DFT results

| formula | symmetry | case | functional | remark | result |
|---|---|---|---|---|---|
| Al₃Ti | I4/mmm, no. 139 | Mg replacing Al, Wyckoff position 2b (Al), D0_22 phase | r²SCAN | not checked against measurements | formation energy relative to that of Mg's most stable site (extreme Al-rich limit, where a native defect costs no energy) 1.28 eV; formation energy relative to that of Mg's most stable site (extreme Ti-rich limit, where a native defect costs no energy) 0.00 eV; formation energy relative to that of Mg's most stable site (chemical potentials midway between their two extremes) 0.00 eV |
| Ni₂Al₃ | P3̄m1, no. 164 | Mg replacing Al, 1a sublattice of Al | RPBE | not checked against measurements | formation energy relative to that of Mg's most stable site (extreme Ni-rich limit, where a native defect costs no energy) 0.08 eV; formation energy relative to that of Mg's most stable site (extreme Al-rich limit, where a native defect costs no energy) 0.35 eV; formation energy relative to that of Mg's most stable site (chemical potentials midway between their two extremes) 0.08 eV |
| NiAl | Pm3̄m, no. 221 | Mg replacing Ni | PBEsol | not checked against measurements | formation energy relative to that of Mg's most stable site (extreme Ni-rich limit, where a native defect costs no energy) 2.24 eV; formation energy relative to that of Mg's most stable site (extreme Al-rich limit, where a native defect costs no energy) 0.25 eV; formation energy relative to that of Mg's most stable site (chemical potentials midway between their two extremes) 1.25 eV |